1. NbAu<sub>6</sub>Zn [P4/mmm]: MS-B86bl density of states within about 0.4 eV of the Fermi level 0.790 states/eV per atom
2. In<sub>5</sub>Ga<sub>2</sub>PSb<sub>6</sub> [R3m]: SevenNet-l3i5+D3(BJ) (machine-learned potential) formation energy 0.0 eV/atom
3. Pd<sub>9</sub>Sn<sub>2</sub>Bi [P4/mmm], Pb<sub>Sn</sub>, 1/4 substitution: r²SCAN density of states within about 0.4 eV of the Fermi level 0.336 states/eV per atom
4. Ti<sub>6</sub>NbMoC<sub>4</sub> [R3m], neutral Nb<sub>Ti</sub> (site 2 of 2), 24-atom supercell: r2SCAN+SOC density of states within about 0.4 eV of the Fermi level 0.681 states/eV per atom
5. Ca<sub>2</sub>CdAsBi [Cmc2<sub>1</sub>]: PBEsol (remark: doubtful: the gap is so narrow that the bands may be inverted) hole mass (harmonic mean over directions) 0.092 m_e
6. Al2O3 [Pm], Cd substituting for Al (site 6 of 6), 1 in 12: HSE12s calculated widest gap near the Fermi level 3.840 eV, calculated gap between filled and empty levels 1.606 eV, net spin moment of the cell 1 μB, largest spin moment on one atom 0.674 μB; vs observed: undoped Al2O3 (phase not stated): band gap = 8.7 eV
7. ordered In<sub>0.75</sub>Ga<sub>0.25</sub>Te [Cmmm], neutral V<sub>In</sub> (site 1 of 2), 32-atom supercell: HSE06 density of states within about 0.4 eV of the Fermi level 0.329 states/eV per atom
8. Zn3Ta2O8 [C2/c], Co substituting for Ta, 1 in 4: r²SCAN net spin moment of the cell 2 μB, largest spin moment on one atom 1.222 μB